Simulation summary

1. V3MoRh6 (P21/m): r2SCAN meta-GGA DOS at EF 0.80 per eV per atom
2. LaPd4Ge (Cmmm): r2SCAN meta-GGA DOS at EF 0.47 per eV per atom
3. YScIn (I4mm): r2SCAN meta-GGA DOS at EF 0.51 per eV per atom
4. V5W4Pd (P4/mmm): r2SCAN meta-GGA DOS at EF 0.80 per eV per atom
5. CaLa2Ni9 (R-3m): r2SCAN meta-GGA DOS at EF 0.56 per eV per atom
6. Cu4AuAl (C2/m): r2SCAN meta-GGA DOS at EF 0.29 per eV per atom
7. Ca2Pt3Sb (R-3m): r2SCAN meta-GGA DOS at EF 0.35 per eV per atom
8. LiSr2Pt2Al (Ibam): r2SCAN meta-GGA DOS at EF 0.32 per eV per atom